Calculations on one impact of a neutral 5 eV F atom on clean Si(100) (p(2×2), buckled dimers) (incident along the normal, on a line that passes 1.79 Å from Si at the top and 0.84 Å from Si 1.4 Å below the top, slab at 0 K) with r2SCAN (remark: not checked against measurements; one trajectory, not a mean) yield a lasting energy change (of the relaxed slab holding the F and whatever left it, at rest, over the untouched slab and the free projectile) of -0.83 eV.